First-principles data

Hg3BeS4(100) slab (I-42m, no. 121), 5.6 Å film by N12 → electron affinity 4.72 eV
silicon dioxide (SiO2) (P21/c, no. 14), (001) surface, 12.3 Å film by DFT (r2SCAN) → electron affinity 2.24 eV [experimental value: SiO2 (amorphous): electron affinity = 0.9 eV (298 K)]
YSeO3F (P21/c), (001) surface, 7.0 Å film by hybrid DFT (HSE06) → electron affinity 1.35 eV
In5N2P3(010) slab (Cm, no. 8), 3.9 Å film by DFT (PBEsol) → electron affinity 3.86 eV
PtTiO4(110) slab (I41md, no. 109), 13.8 Å film by DFT (r2SCAN) → electron affinity 6.47 eV
ZrGe2O6, thin film exposing the (10-11) face, about 12 Å thick (on the ordered crystal's own axes) by HSEsol+SOC → electron affinity 3.43 eV
RhPCl2, freestanding sheet by HSE03 (remark: doubtful) → electron affinity 4.69 eV
HgTl2Br4(110) slab (C2/m, no. 12), 8.4 Å film by DFT (PBEsol) → electron affinity 3.57 eV
NbPo2H (R3m), sheet, 1 layer by HISS → electron affinity 3.10 eV
Cd2MgSe3(010) slab (Imm2, no. 44), 12.8 Å film by HSEsol → electron affinity 4.16 eV
AlGa2BAs4(11-20) slab (R3m, no. 160), 7.7 Å film by r2SCAN+D4 → electron affinity 4.14 eV
Cs2SbOF5(100) slab (I4mm, no. 107), 9.5 Å film by hybrid DFT (HSE06) → electron affinity 2.11 eV
AlGaSSe2(010) slab (Cc, no. 9), 11.5 Å film by DFT (r2SCAN) → electron affinity 3.72 eV
GaAlS2Se (Cm), (010) surface, 9.3 Å film by hybrid DFT (HSE06) (remark: doubtful: the cells may differ in a second way, such as a distortion that only some of them made, so their differences needn't come from the stated change) → electron affinity 3.50 eV
rubidium hexafluorobromate(V) (RbBrF6) (R-3m, no. 166), (11-20) surface, 7.8 Å film by DFT (LDA) → electron affinity 4.44 eV
Sn2Pb3S5(100) slab (C2/m, no. 12), 10.6 Å film by DFT (r2SCAN) → electron affinity 4.62 eV